Compound & Space group & System & Method & Remark & Result \\
\hline
TaWSe2Te2 & P3m1 & neutral Ta vacancy (next to 3 Se and 3 Te), 36-atom cell, from the pure elements & rVV10 & - & defect formation energy 2.3 eV \\
titanium silver fluoride (TiAgF$_{6}$) & P$\bar{1}$ & neutral interstitial oxygen ($\mathrm{O_{i}}$), 32-atom cell & PBE0 & - & computed energy of the lowest unoccupied state relative to the highest occupied state 3.077 eV; total spin moment per cell 4 Bohr magnetons; maximum local spin moment 0.704 Bohr magnetons \\
Mg2ZnO3 & Cmc21 & (110) surface, 9.8 Å film & HLE17 & - & ionisation energy 7.3 eV \\
Ni2Si & - & (100) film, about 8 Å thick & PBEsol & - & lattice parameter a 3.392 angstrom; length of lattice vector b 5.821 angstrom; mean NN distance 2.238 angstrom; geometric thickness (center to center of the outermost atoms) 6.911 angstrom \\
Hf2V3Pt & R-3m & - & PBEsol+DMFT & - & largest screened d-shell local moment in the paramagnetic phase 0.237 Bohr magnetons; instantaneous d-shell moment (maximum over sites) 1.918 Bohr magnetons \\
Sc2PdAu & P4/mmm & Hf substituting for Sc, 1 in 16 & r²SCAN & - & substitution energy 0.7 eV \\
tetragonal Pt$_{2}$Si & - & magnesium replacing silicon (MgSi), 1 in 8 & optB86b-vdW & doubtful & electronic density of states near the Fermi level (within about 0.4 eV) 0.322 states/eV per atom \\
Al5N3O3 & Pmm2 & P substituting for O (2-fold site), 1 in 12 & DD-r²SCANH & - & computed width of the largest electronic gap close to E$_{F}$ 3.975 eV; computed energy of the lowest unoccupied state relative to the highest occupied state 3.975 eV; total spin moment per cell 1 Bohr magnetons; maximum local spin moment 0.369 Bohr magnetons \\